Computed values

| Crystal | Method | Most stable charge with Fermi level in mid gap [e] |
|---|---|---|
| Pd on Mo's site in free-standing monolayer 2H-MoTe2 | rev-vdW-DF2 | 0.00 |
| single Pt atom adsorbed on a suspended 2H-MoSe2 monolayer | rev-vdW-DF2 | 0.00 |